DFT results

Within r2SCAN, K4Pa3Si4O17 (space group C2/m) is found to have a mean Bader basin volume (K) of 22.5 Å³, a mean Bader basin volume (Pa) of 16.5 Å³, a mean Bader basin volume (Si) of 2.8 Å³ and a mean Bader basin volume (O) of 18.5 Å³.
Ir₅Mn₃ (space group Cmmm, #65) was studied in r2SCAN, where its mean Bader basin volume (Mn) equals 9.5 Å³ and its mean Bader basin volume (Ir) equals 16.3 Å³.
Ca₃(PO₄)₂ (tricalcium phosphate) (space group P2₁/c, #14) was studied in r2SCAN, where its mean Bader basin volume (Ca) equals 13.2 Å³, its mean Bader basin volume (P) equals 2.8 Å³ and its mean Bader basin volume (O) equals 18.5 Å³.
Within r2SCAN, In₂Nb₅Ti₄ (space group C2/m, #12) is found to have a mean Bader basin volume (Ti) of 12.9 Å³, a mean Bader basin volume (Nb) of 20.3 Å³ and a mean Bader basin volume (In) of 23.5 Å³.
ordered RuAs₀.₅P₁.₅ (space group Pm, #6) was studied in r2SCAN, where its mean Bader basin volume (Ru) equals 14.5 Å³, its mean Bader basin volume (As) equals 16.3 Å³ and its mean Bader basin volume (P) equals 15.2 Å³.
Nb4WGe3 (space group I4/mcm) was studied in r2SCAN, where its mean Bader basin volume (Nb) equals 15.1 Å³, its mean Bader basin volume (W) equals 17.1 Å³ and its mean Bader basin volume (Ge) equals 17.7 Å³.
Within r2SCAN, PdDySb (space group P6₃mc, #186) is found to have a mean Bader basin volume (Dy) of 17.0 Å³, a mean Bader basin volume (Pd) of 22.1 Å³ and a mean Bader basin volume (Sb) of 28.0 Å³.
Within r2SCAN+U, NiCO₃ (nickel carbonate) (space group Pnma, #62) is found to have a mean Bader basin volume (Ni) of 8.9 Å³, a mean Bader basin volume (C) of 2.8 Å³ and a mean Bader basin volume (O) of 11.7 Å³.